At the MACE-MPA-0+D3(BJ) (machine-learned potential) level, orthorhombic PbGe2SiO8 in Cmmm, no. 65 shows a B0 of 201 GPa.

At the LDA level, monoclinic CoNi2B3 in C2/m, no. 12 (remark: doubtful: it includes the strain energy of another functional's geometry) shows a ΔEf of -0.35 eV per atom.

At the r2SCAN level, rhombohedral Al4HfZrC5 in R3m, no. 160 (-3% biaxial strain in the (11-20) plane, other dimensions held) shows an electronic DOS in a window of about ±0.4 eV centered on the Fermi energy of 0.138 states/eV per atom.

At the PBEsol level, YScB2S6 in R-3 shows an atomic volume of 20.1 Å³/atom.